Calculated properties

| Formula | Space group | System | Method | Remark | Result |
|---|---|---|---|---|---|
| (001)-oriented B27-titanium monoboride surface | - | 4.5-Å-thick slab | r2SCAN | - | vacuum work function 3.91 eV |
| CoPt3O6 | Cmmm | neutral Pt vacancy (4-fold site), 30-atom cell | PBEsol | not the ground state; doubtful: the moment doesn't fit the electron count, so bands are partly filled on this k-mesh | total magnetization of the cell 10.25 μ_B; largest on-site spin moment 2.663 μ_B |
| Zn2Cd2Se2STe | Pmm2 | - | PBEsol+D3(BJ) | doubtful: it includes the strain energy of another functional's geometry | ΔE_mix vs. Pmm2 Cd4Se2STe and Pmm2 Zn4Se2STe 14.96 meV atom⁻¹ |
| CoCu2 | I4/mmm | - | PBE | - | bulk modulus B0 153 GPa |
| (100)-oriented AgAuTe surface | Cmcm | 4.4-Å-thick slab | PBEsol | - | E_vac − E_CBM 3.52 eV |
| (100)-oriented SnSiO4 surface | P-421m | 9.1-Å-thick slab | PBE | - | E_vac − E_CBM 5.48 eV |
| In4Al2Ga2S3Se5 | Pm | - | PBE+D3(BJ) | - | volumetric mass density 4.600 g cm⁻³; average nearest-neighbor distance 2.462 Å; cell length a 6.626 Å; length of lattice vector b 3.819 Å; cell parameter along the c axis 16.32 Å; interaxial angle β in the conventional cell 90.29 ° |
| HfTiSi2 | P21/m | (010) surface, 3.7 Å film | PBE | - | DOS near EF (about ±0.2 eV) 0.697 states/eV per atom |